Calculated properties

Task: estimate the transition-state theory on rev-vdW-DF2//r2SCAN+rVV10 result for pentakis(dimethylamido)tantalum adsorbed on bare ruthenium(0001) (lateral cell area 1.01 nm², under 10 Pa of gas) (remark: this method missed its lab check on desorption).
Answer: log10 of the equilibrium fractional coverage by the intact molecule, ignoring reactions (250 °C) -2.7

Task: estimate the harmonic transition-state theory on rev-vdW-DF2 result for the dissociation of adsorbed CCCC into 2 adsorbed C2 on Si-terminated PtSi(011) (lattice parameters b < a < c) (remark: this method missed its lab check on barriers).
Answer: log10 of the forward rate constant in s⁻¹ (200 °C) -19.6, log10 of the forward rate constant in s⁻¹ (300 °C) -13.9, log10 of the forward rate constant in s⁻¹ (400 °C) -10.0 and log10 of the backward rate constant in s⁻¹ (300 °C, per site at unit coverages) 4.8

Q: What does scalar-relativistic r2SCAN give for a pair of neutral Y and Xe atoms in vacuum (lowest-energy spin-unrestricted solution found) (remark: spin-contaminated, so the true ground state's may differ)?
A: The net number of unpaired spins (2.2 Å apart) is 1, the net number of unpaired spins (2.4 Å apart) is 1, the net number of unpaired spins (2.6 Å apart) is 1, the net number of unpaired spins (2.8 Å apart) is 1, the net number of unpaired spins (3 Å apart) is 1 and the net number of unpaired spins (3.25 Å apart) is 1.

Q: What does r2SCAN+rVV10 give for pyrrole adsorbed on bare tungsten(110) (surface cell area 1.13 nm²)?
A: The shortest distance from the molecule's C to the surface's W is 2.19 Å, the shortest distance from the molecule's N to the surface's W is 2.21 Å, the elongation of the molecule's most stretched C-C bond on adsorption is 9 % and the net Bader charge of the adsorbed molecule is -1.10 e.

Task: estimate the r2SCAN meta-GGA result for gallium-site lithium in beta-gallium oxide (space group #12) (q = -2, 6-fold coordinated Ga site, host Ga–O bond lengths 1.94–2.07 Å) (remark: such values missed their lab check, which had only other elements).
Answer: initial-state Ga 2p binding-energy shift from the perfect crystal (mean over 2 atoms 3.0 Å from the defect's centre) -0.98 eV, initial-state Ga 2p binding-energy shift from the perfect crystal (mean over 2 atoms 3.1 Å from the defect's centre, the lower in value of 2 sorts there) -0.91 eV, initial-state Ga 2p binding-energy shift from the perfect crystal (one atom 3.1 Å from the defect's centre, the higher in value of 2 sorts there) -0.76 eV, initial-state Ga 2p binding-energy shift from the perfect crystal (mean over 2 atoms 3.2 Å from the defect's centre) -0.86 eV and initial-state Ga 2p binding-energy shift from the perfect crystal (mean over 2 atoms 3.3 Å from the defect's centre) -0.86 eV

Q: What does r2SCAN+rVV10 give for the band of the in-plane vibration of H bonded to three Mo (mixed with the up-and-down vibration of H bonded to three Mo; 2 modes per cell) at the reacting site after the step NH3 → NH2* + H* (NH3 dissociates at a bond to H) on bare Mo(110) (1.1 nm² cell) (remark: not checked against measurements; the product may have lower forms)?
A: The infrared intensity (per cell, field normal to the surface) is 0.4 km/mol.

Q: What does LAK on r2SCAN+rVV10 geometries give for hexagonal 2H-WSe2 (P63/mmc) with Se sites 1% occupied by As (3.2×10²⁰ dopants/cm³) (layered bulk, neutral dopants in a periodic supercell, undoped r2SCAN+rVV10 lattice parameters, without SOC) (remark: not checked against measurements; the sampled k-points may miss some valleys)?
A: The Fermi level below the valence band edge (undoped host with as many holes in jellium) is 0.207 eV.

Task: estimate the r2SCAN meta-GGA result for an O atom (bonded to 1 In, 1 Ga and 1 Zn; 3.76 Å from the defect) at an O vacancy (charge 0; the missing O was bonded to 2 In and 2 Zn; nearest metals In at 1.5 Å, Zn at 2.3 Å, In at 2.3 Å, Zn at 3.3 Å and Ga at 3.4 Å) in low-density amorphous structure of InGaZnO4 at 5.24 grams per cubic centimetre (remark: not checked against measurements; a learned potential made the glass; with the core hole its sign may differ).
Answer: initial-state O 1s binding-energy shift (relative to its element's mean in the defect-free film) 0.18 eV and initial-state O 1s binding-energy shift (relative to the same atom without the defect) 0.15 eV

Task: estimate the PBE0-D3(BJ)//ωB97X-D3(BJ) result for the reaction WO2(OH)(g) + e⁻ → WO2(g) + OH⁺(g) + 2e⁻ (remark: not checked against measurements).
Answer: thermochemical threshold energy at 0 K 18.23 eV

Task: estimate the ωB97X-D3(BJ) result for gaseous GeMeF2⁻ (singlet, anion of: difluoro(methyl)germanium).
Answer: zero-point energy 1.061 eV, lowest harmonic wavenumber 129 cm-1 and highest harmonic wavenumber 3119 cm-1

Task: estimate the GGA-PBEsol result for wurtzite-structure BeO with 41.7% of its cation sites occupied by Zn (zero stress, single Be28Zn20O48 SQS, monodomain state) (remark: not checked against measurements).
Answer: elastic constant C11 282 GPa, elastic constant C12 124 GPa, elastic constant C13 112 GPa, elastic constant C33 322 GPa and elastic constant C44 73 GPa

Task: estimate the HSE06 hybrid DFT result for interstitial potassium in rhombohedral barium titanate (space group #160) (atoms exchanged with reservoirs of the pure elements) (remark: a lower state may be missing; not checked against measurements).
Answer: formation energy with Fermi level in mid gap 5.17 eV, most stable charge with Fermi level in mid gap 1 e and formation energy with Fermi level at valence band top (charge +1) 3.03 eV